Computed values

crystal & symmetry & case & theory & remark & mean electron mass [electron masses] \\
\hline
orthorhombic SO2Cl2 & Fdd2, no. 43 & - & r2SCAN+rVV10 & doubtful & 1.87 \\
tetragonal Al2PAs & P-4m2, no. 115 & - & PBEsol & - & 0.29 \\
monoclinic La2ScInO6 & C2/m, no. 12 & - & HSE06 & - & 0.96 \\
tetragonal Al4BSb5 & I-4m2, no. 119 & - & HSE06 & - & 0.19 \\
monoclinic K2BiSbO4 & C2, no. 5 & - & PBEsol & - & 0.63 \\
monoclinic C10H2I2O2S2 & P2_1/c, no. 14 & pressure: 1.5 GPa & HSE12 & doubtful & 2.08 \\
Be4ZnSe5 & I-4m2 & - & mBJ & doubtful & 0.43 \\
BeCd2SeTe2 & Imm2 & on the lattice of BeZn2SeTe2 & PBEsol & - & 0.39 \\
rhombohedral Li5HF4 & R-3m, no. 166 & - & SG4 & - & 0.73 \\
triclinic In4Hf2PbO12 & P1, no. 1 & - & PBEsol & - & 0.27 \\
tetragonal KNa2VSe4 & I-42m, no. 121 & - & r²SCAN & - & 1.11 \\
orthorhombic K2SI3Br3 & Fmm2, no. 42 & (001)-plane biaxial strain: +2.4%, cell clamped out of plane & r²SCAN & - & 0.31 \\
AlO & Imm2 & on the lattice of GaO & HSE12s & - & 0.75 \\
monoclinic YAlCl6 & C2, no. 5 & (001) biaxial strain, ε = -1% & rev-vdW-DF2 & - & 1.15 \\
cubic Rb2NaNF6 & Fm-3m, no. 225 & - & HSE06 & - & 1.40 \\
triclinic C7H5Br2NO2 & P-1, no. 2 & pressure: 3 GPa & HSE06+D3(BJ) & doubtful & 4.47 \\